r²SCAN+rVV10 predicts that CdRhPdZn (F-43m) has a mean density of states in a window of roughly ±0.2 eV centred on E_F of 0.211 states/eV per atom and a mean magnitude of the group velocity on the Fermi surface of 8.384 10⁵ m/s.
HISS gives Ag4Al3 (Immm) (-2% biaxial strain in the (001) plane) a mean density of states in a window of roughly ±0.2 eV centred on E_F of 0.205 states/eV per atom, a strain energy of 6.502 meV/atom and a mean biaxial stress (tension positive) of -3.206 GPa.
PBEsol gives CdZnCuTi (Pmmm, No. 47) (lattice parameters set to TiCuZnAl values) a mean density of states in a window of roughly ±0.2 eV centred on E_F of 1.043 states/eV per atom and a mean magnitude of the group velocity on the Fermi surface of 3.123 10⁵ m/s.
HISS+SOC predicts that Pt2TaAg (Pmm2, No. 25) has a mean density of states in a window of roughly ±0.2 eV centred on E_F of 0.426 states/eV per atom and a mean magnitude of the group velocity on the Fermi surface of 6.222 10⁵ m/s.